Computed values

| Formula | Symmetry | Theory | Result |
|---|---|---|---|
| hexagonal CoHf$_{3}$Pd$_{2}$Zn$_{3}$ | #189 | r2SCAN meta-GGA | d$_{NN}$(Hf–Co) 2.52 Å; d$_{NN}$(Hf–Pd) 2.71 Å; d$_{NN}$(Co–Zn) 2.76 Å |
| orthorhombic InSiSr$_{2}$ | #38 | r2SCAN meta-GGA | d$_{NN}$(In–Si) 2.75 Å; d$_{NN}$(Sr–Si) 3.37 Å; d$_{NN}$(Sr–In) 3.41 Å |
| rhombohedral B$_{2}$EuGeO$_{6}$ | #148 | r2SCAN meta-GGA | d$_{NN}$(B–O) 1.38 Å; d$_{NN}$(Ge–O) 1.89 Å; d$_{NN}$(Eu–O) 2.53 Å |
| C12H40As2Mn3N8S8 | P-1 | r2SCAN+rVV10 | d$_{NN}$(N–H) 1.02 Å; d$_{NN}$(H–C) 1.09 Å; d$_{NN}$(As–S) 2.14 Å; d$_{NN}$(N–Mn) 2.19 Å |
| tetragonal CuPdSi$_{2}$Zr | #119 | r2SCAN meta-GGA | shortest Si–Si bond length 2.29 Å; d$_{NN}$(Cu–Si) 2.39 Å; d$_{NN}$(Pd–Si) 2.39 Å; d$_{NN}$(Zr–Si) 2.93 Å |
| tetragonal Al$_{4}$CuGaSe$_{8}$ | #111 | r2SCAN meta-GGA | d$_{NN}$(Al–Se) 2.37 Å; d$_{NN}$(Cu–Se) 2.42 Å; d$_{NN}$(Ga–Se) 2.43 Å |
| rhombohedral AlCu$_{4}$ScZn$_{2}$ | #166 | r2SCAN meta-GGA | d$_{NN}$(Cu–Al) 2.45 Å; d$_{NN}$(Cu–Zn) 2.52 Å; d$_{NN}$(Sc–Cu) 2.67 Å |
| orthorhombic GaLaOS$_{2}$ | #29 | r2SCAN meta-GGA | d$_{NN}$(Ga–S) 2.17 Å; d$_{NN}$(La–O) 2.39 Å |